Simulation summary

We ran LDA on InGaMgO4 in No. 160 and found that its unit-cell parameter a is 3.304 Å, its c lattice constant is 24.99 Å, its ρ_calc is 5.752 g cm⁻³, its mean NN distance is 1.963 Å, its smallest first-neighbour distance of magnesium is 1.956 Å and its maximum distance from Mg to its first-shell neighbors is 1.971 Å.
When LaYTa2O8 in No. 5 (-0.8% biaxial strain in the (100) plane) is calculated with PBEsol, the unit-cell parameter a is 7.042 Å, the unit cell dimension b is 11.03 Å, the c lattice constant is 5.047 Å, the ρ_calc is 7.831 g cm⁻³, the mean NN distance is 1.977 Å and the smallest first-neighbour distance of tantalum is 1.866 Å.
When Rb4AgFeF8 in No. 12 is calculated with PBEsol (remark: not the ground state), the unit-cell parameter a is 14.48 Å, the unit cell dimension b is 4.233 Å, the c lattice constant is 8.798 Å, the ρ_calc is 4.257 g cm⁻³, the mean NN distance is 2.267 Å and the conventional unit cell angle β is 107.9 deg.
When Ti3VO8 in No. 8 is calculated with PBE, the unit-cell parameter a is 10.41 Å, the unit cell dimension b is 3.818 Å, the c lattice constant is 7.520 Å, the ρ_calc is 3.853 g cm⁻³, the mean NN distance is 1.889 Å and the conventional unit cell angle β is 111.6 deg.